DFT results

* a-InGaZnO$_4$ (cooling rate 3 K/ps), O atom (neighbours Ga at 1.88 Å (which has 5 O), Zn at 1.97 Å (4 O), Zn at 2.12 Å (4 O), Zn at 2.13 Å (4 O)), quenched, defect-free, sample ID 1, 1 eV broadening applied, energy calibrant: measured ZnO peak: LAK with a full core hole on r2SCAN geometries (remark: such values missed their lab check; a learned potential made the glass) O K-edge onset energy (σ = 0.25 Mb) 532.39 eV, O K-edge XAS centroid (528–548 eV) 538.44 eV, energy of the 1st of 4 peaks in the oxygen K-edge X-ray absorption spectrum 534.1 eV, O K-edge photoabsorption peak location (no. 2 of 4) 537.6 eV, O K-edge XANES peak position (peak 3 of 4) 540.4 eV, O K-edge XANES peak energy (peak 4 of 4) 543.4 eV